Task: estimate the hybrid DFT (HSE06) result for Sr on Hf's site next to interstitial H in monoclinic HfO2 in P21/c (net spin 1 μB at charge -2 and 0 μB at charge -3) (remark: one charge is never the lowest (negative U); the pair isn't bound at some charges; one vibration describes it poorly; the host also self-traps holes; from an extrapolated curve; such barriers missed their lab check, and real ones can be far lower).
Answer: classical barrier for hole capture at charge state -3 (configuration-coordinate diagram) 0.54 eV